| Compound | Symmetry | Case | Method | Remark | Highest zone-center phonon frequency [cm⁻¹] |
|---|---|---|---|---|---|
| Ir1 O2 Pd1 | R-3m | - | HSE06 | without LO-TO splitting | 699 |
| delafossite ScCuO2 | R-3m | - | vdW-DF3-opt1 | without LO-TO splitting | 695 |
| Cs2LiInF6 | P-3m1 | +0.75% shear strain between [11-20] and [0001] | HSE06 | without LO-TO splitting | 500 |
| Al3 In1 P2 Sb2 | R3m | +1% biaxial strain in the (0001) plane | PET-OMat-S (machine-learned potential) | without LO-TO splitting | 417 |